[r2SCAN+rVV10] TiF4/α-quartz SiO2(0001), geminal silanol density 9.7 nm⁻², adsorbed without dissociation, 0.70/nm² (remark: this method missed its lab check): adsorption energy (negative if bound) = -0.92 eV
[r2SCAN+rVV10//rev-vdW-DF2] CH2CNH* on Si-terminated IrSi(011) (setting with b < a < c) (remark: the same calculation in rev-vdW-DF2 missed its lab check): adsorption energy E_ads (negative = bound) = -2.95 eV, formation energy referenced to gas-phase CH4, NH3 and H2 = 1.82 eV
[RPBE//rev-vdW-DF2] N2* on Si-terminated CoSi2(111) precovered with 16.1 Si*/nm², surface cell area 1.12 nm² (remark: the same calculation in rev-vdW-DF2 missed its lab check on clean surfaces): adsorption energy E_ads (negative = bound) = 0.05 eV, adsorption energy penalty vs. the clean surface (positive = weaker binding) = 0.01 eV
[rev-vdW-DF2//r2SCAN+rVV10] HfCl4 on an isolated monolayer of MoS2, adsorbed without dissociation, 0.72/nm² (remark: not checked against measurements): adsorption energy (negative if bound) = -0.42 eV
[HSE06-D3//r2SCAN+rVV10] HfBr4/Si(100)-(2×1)-Cl (one Cl bonded to each dimer atom), adsorbed without dissociation, 0.85/nm² (remark: not checked against measurements; at best metastable, as a reacted form is lower in r2SCAN+rVV10): adsorption energy (negative if bound) = -0.53 eV
[r2SCAN+rVV10//rev-vdW-DF2] AlH2I on the Al/Rh-terminated (110) surface of RhAl (remark: the same calculation in rev-vdW-DF2 missed its lab check; a bond is so stretched that an adsorbate may be little more than its pieces; some starts fell apart, so it may be short-lived): adsorption energy E_ads (negative = bound) = -3.69 eV, formation energy w.r.t. Al(s) + HI(g) + H2(g) = -3.68 eV
[ωB97M-V//r2SCAN+rVV10] SiH2Cl2 adsorption complex on hydroxylated wz-ZnO(10-10) (3.0 terminal OH/nm², 3.0 bridging OH/nm², 3.0 H2O/nm²), adsorbed without dissociation, 0.75/nm² (remark: not checked against measurements; at best metastable, as a reacted form is lower in r2SCAN+rVV10): adsorption energy (negative if bound) = -1.09 eV
[RPBE//rev-vdW-DF2] cyclo[CH2CH2CH2CH2CH2CH2CHCH] adsorbed on Ru(0001) (remark: the same calculation in rev-vdW-DF2 missed its lab check): adsorption energy E_ads (negative = bound) = -0.31 eV, formation energy with CH4(g) and H2(g) as reference states = 7.76 eV
[r2SCAN+rVV10//rev-vdW-DF2] CH3NC(CH3)NCH2 adsorbed on Ni(111) (remark: the same calculation in rev-vdW-DF2 missed its lab check): adsorption energy E_ads (negative = bound) = -3.00 eV, formation energy referenced to gas-phase CH4, NH3 and H2 = 3.91 eV
[optB88-vdW//rev-vdW-DF2] CH3NCH2 on the N/Ti-terminated (100) surface of TiN (remark: the same calculation in rev-vdW-DF2 missed its lab check): adsorption energy E_ads (negative = bound) = -1.13 eV, formation energy referenced to gas-phase CH4, NH3 and H2 = 1.92 eV
[r2SCAN+rVV10//rev-vdW-DF2] SiH4 adsorbed on the Cl-precovered Si-terminated C54-TiSi2(111) surface (7.3 Cl/nm²), surface cell area 1.36 nm² (remark: the same calculation in rev-vdW-DF2 missed its lab check on clean surfaces; the surface itself rearranges; the layer rearranges into a lower form than its reference; may include a further rebuilding of the surface): adsorption energy E_ads (negative = bound) = -0.26 eV
[rev-vdW-DF2//r2SCAN+rVV10] TaCl5 on unpassivated amorphous InGaZnO4, adsorbed without dissociation, 0.86/nm² (remark: not checked against measurements; partly dissociated, with a bond stretched by over 18%; one small patch, and a learned potential made the glass; a bond of the surface opens): adsorption energy (negative if bound) = -3.12 eV
[HSE06-D3//r2SCAN+rVV10] Sr(C5Me5)2 adsorbed on hydroxylated α-Al2O3(0001), with 15.3 bridging OH per nm², adsorbed without dissociation, 0.73/nm² (remark: not checked against measurements): adsorption energy (negative if bound) = -1.26 eV
[HSE06-D3//r2SCAN+rVV10] Hf(NEt2)4 adsorbed on β-Si3N4(0001) with 6.0 NH2 and 6.0 NH per nm², adsorbed without dissociation, 0.67/nm² (remark: not checked against measurements): adsorption energy (negative if bound) = -1.07 eV
[r2SCAN+rVV10] Me3Ga on the clean (10-10) face of GaN, adsorbed without dissociation, 1.01/nm² (remark: not checked against measurements; at best metastable, as a reacted form is lower in r2SCAN+rVV10): adsorption energy (negative if bound) = -1.68 eV
[RPA@PBEsol//r2SCAN+rVV10] BCl3 on clean Mo(110), adsorbed without dissociation, 0.89/nm² (remark: not checked against measurements; at best metastable, as a reacted form is lower in r2SCAN+rVV10): adsorption energy (negative if bound) = -1.91 eV